Simulation summary

formula & system & method & remark & result \\
\hline
CsCl-type NiAl(110) with 12.1 F/nm² at its interface with another CsCl-type NiAl(110) & lower layer first, close-packed rows parallel & DFT (PBEsol) & the same calculation in r2SCAN missed its lab check; an idealized interface; the parted faces rebuild; a lower structure may exist & lowest work of separation over all cuts 1.16 J/m^2 \\
Σ5 (110)/(7-10)[001] asymmetric tilt grain boundary in bcc Mo & - & DFT (PBEsol) & not checked against measurements & work of separation per unit area 4.52 J/m^2 \\
Σ7 (321)[-111] symmetric tilt grain boundary in bcc W & - & RPBE & not checked against measurements & work of separation per unit area 4.42 J/m^2 \\
the Σ3 (55-7)/(-1-13)[1-10] asymmetric tilt grain boundary in diamond-cubic Si & - & DFT (r2SCAN) & not checked against measurements; a lower structure may exist; may not be converged; the boundary was relaxed in a higher electronic state & work of separation per unit area 2.53 J/m^2 \\
(104)[010] symmetrical tilt grain boundary in C11b MoSi$_2$ & - & RPBE & not checked against measurements; the cut leaves faces that lie above the crystal's plain ones & work of separation per unit area 3.21 J/m^2 \\
Sigma 17 (223)[1$\bar{1}$0] symmetrical tilt GB in MgO with the NaCl structure & - & DFT (r2SCAN) & not checked against measurements & work of separation per unit area 2.87 J/m^2 \\
3.5 B/nm² at the interface of two hcp Ru(0001) crystals & lower layer first, close-packed rows parallel & DFT (r2SCAN) & this method missed its lab check; an idealized interface & lowest work of separation over all cuts 5.25 J/m^2 \\
Rh/C/Rh sandwich with fcc (111) leads and an C coverage of 12.4 atoms/nm² & bottom layer first, close-packed rows kept parallel, leads in twinned orientation & DFT (PBEsol) & the same calculation in r2SCAN missed its lab check; an idealized interface; a lower structure may exist & lowest work of separation over all cuts 4.07 J/m^2 \\